[RPBE] Cu2Ti (001) (Cmcm, #63): Ead of H using RPBE = -0.082 eV, CO adsorption energy using the revised PBE functional of Hammer, Hansen and Nørskov = -1.14 eV, DFT-RPBE adsorption energy of atomic hydrogen minus that of CO = 1.06 eV
[RPBE] stannite-type FeCu2GeSe4 (001): Ead of H using RPBE = 0.542 eV, CO adsorption energy using the revised PBE functional of Hammer, Hansen and Nørskov = -0.50 eV, DFT-RPBE adsorption energy of atomic hydrogen minus that of CO = 1.04 eV
[RPBE] NiBi12O20 (110) (I23, #197) (remark: relaxed again to a volume 10% larger than its try's): Ead of H using RPBE = -1.66 eV, CH3 adsorption energy using the revised PBE functional of Hammer, Hansen and Nørskov = -0.06 eV, DFT-RPBE adsorption energy of atomic hydrogen minus that of CH3 = -1.60 eV
[RPBE] Pb5TeO8 (100) (P21/c, #14) (remark: relaxed again to a volume 11% larger than its try's): Ead of H using RPBE = -0.13 eV
[RPBE] MgAg2GeTe4 (110) (I-4, #82): Ead of H using RPBE = 0.43 eV
[RPBE] ZnSrLi2 (0001) (R3m, #160) (remark: relaxed again to a volume 8% larger than its try's): Ead of H using RPBE = -0.369 eV, CO adsorption energy using the revised PBE functional of Hammer, Hansen and Nørskov = -0.64 eV, DFT-RPBE adsorption energy of atomic hydrogen minus that of CO = 0.27 eV
[RPBE] tungsten(II) chloride (100) (Cmce, #64): Ead of H using RPBE = 1.56 eV
[RPBE] Ga3Ni2Ca3 (010) (Cmcm, #63): Ead of H using RPBE = -0.35 eV, CO adsorption energy using the revised PBE functional of Hammer, Hansen and Nørskov = -1.278 eV, DFT-RPBE adsorption energy of atomic hydrogen minus that of CO = 0.93 eV
[RPBE] L12 AlZr3: Ead of H using RPBE = -0.90 eV, OH adsorption energy using the revised PBE functional of Hammer, Hansen and Nørskov = -1.94 eV, DFT-RPBE adsorption energy of atomic hydrogen minus that of OH = 1.03 eV
[RPBE] Ni3MnZrSc (10-11) (R3m, #160): Ead of H using RPBE = -0.807 eV, CO adsorption energy using the revised PBE functional of Hammer, Hansen and Nørskov = -2.13 eV, DFT-RPBE adsorption energy of atomic hydrogen minus that of CO = 1.32 eV
[RPBE] SnHfCu2 (11-20) (P63/mmc, #194): Ead of H using RPBE = -0.49 eV, OH adsorption energy using the revised PBE functional of Hammer, Hansen and Nørskov = -1.54 eV, DFT-RPBE adsorption energy of atomic hydrogen minus that of OH = 1.05 eV
[RPBE] ZnSc6Te2 (10-10) (P-62m, #189): Ead of H using RPBE = -1.06 eV
[RPBE] IrTaTi4 (010) (C2/m, #12): Ead of H using RPBE = -0.892 eV
[RPBE] MnSn4 (I4/mmm), (001) surface: Ead of H using RPBE = 0.36 eV, OH adsorption energy using the revised PBE functional of Hammer, Hansen and Nørskov = 0.32 eV, DFT-RPBE adsorption energy of atomic hydrogen minus that of OH = 0.04 eV
[RPBE] GaNb5 (010) (Cmmm, #65): Ead of H using RPBE = -0.73 eV, Ead of N using RPBE = -2.15 eV, difference in energy of adsorption (H minus N) at the GGA-RPBE level = 1.423 eV
[RPBE] calcium ruthenium trioxide (010) (Pnma, #62): Ead of H using RPBE = -0.69 eV, CH3 adsorption energy using the revised PBE functional of Hammer, Hansen and Nørskov = 0.56 eV, DFT-RPBE adsorption energy of atomic hydrogen minus that of CH3 = -1.25 eV